DFT results

Q: What does HSE06 + spin-orbit coupling give for n-type carriers in rocksalt AgF?
A: The Seebeck coefficient at 900 K (doping 1e+18 per cm³) is -521 μV/K, the Seebeck coefficient at 900 K (doping 1e+19 per cm³) is -330 μV/K and the Seebeck coefficient at 900 K (doping 1e+20 per cm³) is -149 μV/K.

Task: estimate the r2SCAN + spin-orbit coupling result for n-type carriers in Sr$_{2}$GeN$_{2}$ (Cmce, #64) (remark: The undoped crystal's own electrons and holes change the coefficient by 10 μV/K or more up to 10²⁰ per cm³ at 300 K, up to 10²⁰ at 600 K and up to 10²⁰ at 900 K, and the second set's often at heavier doping and lower temperature too. Those values hang on the overlap, and on giving electrons and holes the same relaxation time. r2SCAN can close a real gap. HSE06 gives these bands a gap of 0.01 eV).
Answer: Seebeck coefficient at 900 K (doping 1e+18 per cm³) -20 μV/K, Seebeck coefficient at 900 K (doping 1e+19 per cm³) -23 μV/K, Seebeck coefficient at 900 K (doping 1e+20 per cm³) -44 μV/K and Seebeck coefficient at 900 K (doping 1e+21 per cm³) -60 μV/K

Task: estimate the HSE06 + spin-orbit coupling result for n-type carriers in ScWN$_{3}$ (R3c, #161).
Answer: Seebeck coefficient at 900 K (doping 1e+18 per cm³) -701 μV/K, Seebeck coefficient at 900 K (doping 1e+19 per cm³) -503 μV/K, Seebeck coefficient at 900 K (doping 1e+20 per cm³) -309 μV/K and Seebeck coefficient at 900 K (doping 1e+21 per cm³) -147 μV/K

Task: estimate the HSE06 + spin-orbit coupling result for n-type carriers in CdV$_{2}$O$_{6}$ (C2/m, #12).
Answer: Seebeck coefficient at 900 K (doping 1e+18 per cm³) -830 μV/K, Seebeck coefficient at 900 K (doping 1e+19 per cm³) -632 μV/K, Seebeck coefficient at 900 K (doping 1e+20 per cm³) -434 μV/K and Seebeck coefficient at 900 K (doping 1e+21 per cm³) -237 μV/K

Q: What does r2SCAN + spin-orbit coupling give for p-type carriers in LaSeF (P6$_{3}$/mmc, #194)?
A: The Seebeck coefficient at 900 K (doping 1e+18 per cm³) is 680 μV/K, the Seebeck coefficient at 900 K (doping 1e+19 per cm³) is 483 μV/K, the Seebeck coefficient at 900 K (doping 1e+20 per cm³) is 289 μV/K and the Seebeck coefficient at 900 K (doping 1e+21 per cm³) is 125 μV/K.

Task: estimate the r2SCAN + spin-orbit coupling result for p-type carriers in Y$_{2}$MgZrO$_{6}$ (P2$_{1}$/c, #14).
Answer: Seebeck coefficient at 900 K (doping 1e+18 per cm³) 837 μV/K, Seebeck coefficient at 900 K (doping 1e+19 per cm³) 638 μV/K, Seebeck coefficient at 900 K (doping 1e+20 per cm³) 441 μV/K and Seebeck coefficient at 900 K (doping 1e+21 per cm³) 247 μV/K

Q: What does HSE06 + spin-orbit coupling give for p-type carriers in Li$_{5}$SbO$_{5}$ (C2/m, #12)?
A: The Seebeck coefficient at 900 K (doping 1e+18 per cm³) is 848 μV/K, the Seebeck coefficient at 900 K (doping 1e+19 per cm³) is 650 μV/K, the Seebeck coefficient at 900 K (doping 1e+20 per cm³) is 452 μV/K and the Seebeck coefficient at 900 K (doping 1e+21 per cm³) is 259 μV/K.

Q: What does HSE06 + spin-orbit coupling give for p-type carriers in MgBeSn$_{2}$P$_{4}$ (I-4, #82)?
A: The Seebeck coefficient at 900 K (doping 1e+18 per cm³) is 689 μV/K, the Seebeck coefficient at 900 K (doping 1e+19 per cm³) is 491 μV/K, the Seebeck coefficient at 900 K (doping 1e+20 per cm³) is 298 μV/K and the Seebeck coefficient at 900 K (doping 1e+21 per cm³) is 130 μV/K.

Task: estimate the r2SCAN + spin-orbit coupling result for electrons in BaSeF6 (R-3m).
Answer: Seebeck coefficient at 900 K (doping 1e+18 per cm³) -821 μV/K, Seebeck coefficient at 900 K (doping 1e+19 per cm³) -623 μV/K, Seebeck coefficient at 900 K (doping 1e+20 per cm³) -424 μV/K and Seebeck coefficient at 900 K (doping 1e+21 per cm³) -227 μV/K

Q: What does r2SCAN + spin-orbit coupling give for n-type carriers in Ca$_{2}$YBiO$_{6}$ (R3, #146)?
A: The Seebeck coefficient at 900 K (doping 1e+18 per cm³) is -714 μV/K, the Seebeck coefficient at 900 K (doping 1e+19 per cm³) is -516 μV/K, the Seebeck coefficient at 900 K (doping 1e+20 per cm³) is -324 μV/K and the Seebeck coefficient at 900 K (doping 1e+21 per cm³) is -153 μV/K.

Task: estimate the r2SCAN + spin-orbit coupling result for n-type carriers in WMoS$_{4}$ (Amm2, #38) (remark: The undoped crystal's own electrons and holes change the coefficient by 10 μV/K or more up to 10¹⁸ per cm³ at 900 K, and the second set's often at heavier doping and lower temperature too. Those values hang on the gap, and on giving electrons and holes the same relaxation time. r2SCAN usually makes a gap too narrow. HSE06 gives these bands a gap of 1.49 eV).
Answer: Seebeck coefficient at 900 K (doping 1e+18 per cm³) -692 μV/K, Seebeck coefficient at 900 K (doping 1e+19 per cm³) -554 μV/K, Seebeck coefficient at 900 K (doping 1e+20 per cm³) -358 μV/K and Seebeck coefficient at 900 K (doping 1e+21 per cm³) -172 μV/K

Q: What does r2SCAN + spin-orbit coupling give for holes in Bi3NbO7 (P-1)?
A: The Seebeck coefficient at 900 K (doping 1e+18 per cm³) is 735 μV/K, the Seebeck coefficient at 900 K (doping 1e+19 per cm³) is 537 μV/K, the Seebeck coefficient at 900 K (doping 1e+20 per cm³) is 340 μV/K and the Seebeck coefficient at 900 K (doping 1e+21 per cm³) is 149 μV/K.